VCoPt3 [C2/c]; r2SCAN; field gradient's asymmetry (V) 0.13
La2Ag3Au4 [Fmmm]; r2SCAN; field gradient's asymmetry (La) 0.04; field gradient Vzz (Au) -13.7 ×10²¹ V/m²; field gradient's asymmetry (Au) 0.81
NbFeCoIr [Pmmm]; r2SCAN; field gradient's asymmetry (Co) 0.00; field gradient Vzz (Ir) -8.22 ×10²¹ V/m²; field gradient's asymmetry (Ir) 0.41
NiRhPt2 [Cmmm]; r2SCAN; field gradient's asymmetry (Rh) 0.03
VAu3Al [P-1]; r2SCAN; field gradient's asymmetry (V) 0.20
VMoCoPt [Pmmm]; r2SCAN; field gradient's asymmetry (Mo) 0.57
Pd2PtAg2Au2 [C2/m]; r2SCAN; field gradient's asymmetry (Pd) 0.32; field gradient Vzz (Pt) -4.70 ×10²¹ V/m²; field gradient's asymmetry (Pt) 0.69
MnAu3 [I4/mmm]; r2SCAN; field gradient's asymmetry (Mn) 0.22